Compound  Space group  Case  Functional  Result
CaPdGa11  P-1  neutral Ga vacancy (12-fold site), 26-atom cell  r2SCAN  average outward displacement of the defect's nearest neighbors -0.141 angstrom; maximum atomic displacement in the host lattice 0.546 angstrom
Pt4Sn  Imma  (001) surface, 14.7 Å film  PET-MAD-S 1.6 (machine-learned potential)  γ_surf 1.73 J/m2
barium vanadium trisulfide (BaVS3)  -  (110) surface slab, about 11 Å thick, with Te for the outermost S  HSE06  largest local magnetic moment (spin contribution) 1.333 μB
tetragonal Pt3V2  I4/mmm, no. 139  nickel on the platinum site (next to 8 Pt and 4 V), 1 in 15  PET-OMat-S (machine-learned potential)  ΔE_sub 0.52 eV
RhSb  -  (001) film, about 10 Å thick, with Ge for the outermost Sb  LDA  vacuum work function 4.66 eV
tetragonal Y2MgTe4  I41/amd, no. 141  copper on the magnesium site, 1 in 4  HSE06  calculated maximum bandgap in the neighbourhood of the Fermi energy 0.973 eV; calculated energy separation between the highest filled and lowest empty states 0.000 eV
Ta  Im-3m  -  WC  average DOS within approximately ±0.2 eV of the Fermi level 1.369 states/eV per atom; average Fermi velocity 5.899 10⁵ m/s
orthorhombic La7Sr  Immm, no. 71  (100) facet, 9.2 Å film  MS1  average DOS within approximately ±0.2 eV of the Fermi level 1.603 states/eV per atom